DFT results

| Crystal | System | Theory | Remark | Adsorption energy (negative if bound) [eV] |
|---|---|---|---|---|
| RuO4/H(1 ML, fcc)/Ru(0001) | adsorbed as the whole molecule, 0.99 per square nanometre | rev-vdW-DF2 | not checked against measurements; at best metastable, as a reacted form is lower in r2SCAN+rVV10 | -0.61 |